* amorphous SiO₂ with 4.1 OH groups/nm², surface O atom (bonded to Si, and to Ta of the adsorbate; 0.4 Å below the adsorbate-free surface's top heavy atom; one of 3 alike) beside the adsorbed product of the step O-H* + (O)2TaCl3* → (O)3TaCl2* + HCl (earlier: TaCl5 binds at O-H and loses Cl as HCl, then the grafted group loses Cl as HCl to another O-H), at a coverage of 0.69/nm²: r2SCAN ΔSCF on r2SCAN+rVV10 geometries (remark: its lab check passed, but had no case like this; one small patch, and a learned potential made the glass; the surface is metastable, as it has a lower form; the product may have lower forms) O 1s BE (vs. E_vac of the adsorbate-free surface, one-point calibration to experiment) 537.79 eV, O 1s chemical shift referenced to the substrate's own O 1s line -0.42 eV, O 1s core-level shift excluding final-state screening, relative to the same line of the substrate 0.29 eV, O 1s XPS shift due to final-state effects, measured from the substrate's own peak -0.71 eV